First-principles data

[HSE06] Ga7As5Sb2 (R3m), substitutional Zn impurity at the Ga site (site 6 of 7), 3.57% Zn substitution: theoretical widest DOS gap near the Fermi level EF = 0.213 eV, theoretical energy gap between occupied and unoccupied states = 0.000 eV